| compound | space group | method | remark | magnetization M [μB/atom] |
|---|---|---|---|---|
| Zr2BeP2 (zirconium beryllium phosphide) | P63/mmc | r2SCAN | - | 0.0 |
| Nd14Bi6O15 (neodymium bismuth oxide) | P-4m2 | r2SCAN+rVV10 | 4f moments left out | 0.0 |
| Sr2Bi2O5 (strontium bismuth oxide) | Pnma | r2SCAN | - | 0.0 |
| Ca3YSi4 (calcium yttrium silicide) | Pmm2 | r2SCAN | the magnetic order is undecided | 0.1 |